TaNbS4 (P-6m2) by rev-vdW-DF2 (remark: doubtful) => electronic density of states near the Fermi level (within about 0.4 eV) 0.671 states/eV per atom
Pt2CuAl (P4/mmm) by DFT-PBE => electronic density of states near the Fermi level (within about 0.4 eV) 0.224 states/eV per atom